Computed values

formula	system	theory	remark	out-of-plane IR intensity per cell [km/mol]
otherwise H-covered Si(110)	band of the Si-C stretch of CH3 bonded to Si (mixed with the wag of SiH2 bonded to C and Si; one mode per cell) at the reacting site after the step SiH3CH3(g) → SiH2CH3* + H* (at two bonded surface atoms (bare Si and bare Si)), 1.3 nm² cell	rev-vdW-DF2	not checked against measurements; the product may have lower forms	24